c-C5H5(a) + O(a) → c-[CCHCHCHCH](a) + OH(a) on Ir(211) / harmonic transition-state theory on optB88-vdW//rev-vdW-DF2 (remark: the same calculation in rev-vdW-DF2 missed its lab check on barriers) / log10 of the forward rate constant in s⁻¹ (200 °C, per site at unit coverages): -4.6 / log10 of the forward rate constant in s⁻¹ (300 °C, per site at unit coverages): -1.4 / log10 of the forward rate constant in s⁻¹ (400 °C, per site at unit coverages): 0.8 / log10 of the backward rate constant in s⁻¹ (300 °C, per site at unit coverages): 2.4
MoO₂Cl₂* + Al* → MoO₂Cl* + AlCl* step on the (321) surface of Mo / harmonic transition-state theory on RPBE//rev-vdW-DF2 (remark: the barrier may be too low, as DFT didn't follow the whole path) / log10 of the forward rate constant in s⁻¹ (200 °C, per site at unit coverages): 8.9 / log10 of the forward rate constant in s⁻¹ (300 °C, per site at unit coverages): 9.7 / log10 of the forward rate constant in s⁻¹ (400 °C, per site at unit coverages): 10.3 / log10 of the backward rate constant in s⁻¹ (300 °C, per site at unit coverages): 7.3
the reaction CH3NC(CH3)NCH* → CH3CNCH3* + HCN* on Ru(10-11) / harmonic transition-state theory on optB88-vdW//rev-vdW-DF2 (remark: the same calculation in rev-vdW-DF2 missed its lab check on barriers) / log10 of the forward rate constant in s⁻¹ (200 °C): 6.2 / log10 of the forward rate constant in s⁻¹ (300 °C): 7.3 / log10 of the forward rate constant in s⁻¹ (400 °C): 8.1 / log10 of the backward rate constant in s⁻¹ (300 °C, per site at unit coverages): 3.2
*Al(C₂H₅)₂F → *Al(C₂H₅)₂ + *F on Al₃Ta(110) (Al-terminated) / harmonic transition-state theory on optB88-vdW//rev-vdW-DF2 (remark: the same calculation in rev-vdW-DF2 missed its lab check on barriers) / log10 of the forward rate constant in s⁻¹ (200 °C): 5.7 / log10 of the forward rate constant in s⁻¹ (300 °C): 7.0 / log10 of the forward rate constant in s⁻¹ (400 °C): 7.9 / log10 of the backward rate constant in s⁻¹ (300 °C, per site at unit coverages): 11.5 / log10 of the reaction probability per collision from the gas (300 °C): 0.0
elementary step CCCC* + * → CCC* + C* on Rh(111) / harmonic transition-state theory on RPBE//rev-vdW-DF2 / log10 of the forward rate constant in s⁻¹ (200 °C): -0.3 / log10 of the forward rate constant in s⁻¹ (300 °C): 2.0 / log10 of the forward rate constant in s⁻¹ (400 °C): 3.6 / log10 of the backward rate constant in s⁻¹ (300 °C, per site at unit coverages): 0.0
CH₃CHCH* → CH₂CHCH* + H* on the Si/Ti-terminated C54-TiSi₂(131) surface (lattice parameters a < b < c) / harmonic transition-state theory on optB88-vdW//rev-vdW-DF2 (remark: the same calculation in rev-vdW-DF2 missed its lab check on barriers) / log10 of the forward rate constant in s⁻¹ (200 °C): 10.2 / log10 of the forward rate constant in s⁻¹ (300 °C): 10.7 / log10 of the forward rate constant in s⁻¹ (400 °C): 11.0 / log10 of the backward rate constant in s⁻¹ (300 °C, per site at unit coverages): 10.2
Ta(NH₃)Cl₃* dissociation into TaCl₃* + NH₃* on the nitrogen-terminated (10-11) surface of ε-TaN / harmonic transition-state theory on optB88-vdW//rev-vdW-DF2 (remark: the same calculation in rev-vdW-DF2 missed its lab check on barriers) / log10 of the forward rate constant in s⁻¹ (200 °C): 3.2 / log10 of the forward rate constant in s⁻¹ (300 °C): 4.9 / log10 of the forward rate constant in s⁻¹ (400 °C): 6.1 / log10 of the backward rate constant in s⁻¹ (300 °C, per site at unit coverages): -0.1
SiFI* dissociation to SiF* + I* on the CoSi(100) surface exposing both Co and Si / harmonic transition-state theory on rev-vdW-DF2 (remark: this method missed its lab check on barriers) / log10 of the forward rate constant in s⁻¹ (200 °C): 10.1 / log10 of the forward rate constant in s⁻¹ (300 °C): 10.5 / log10 of the forward rate constant in s⁻¹ (400 °C): 10.8 / log10 of the backward rate constant in s⁻¹ (300 °C, per site at unit coverages): 12.4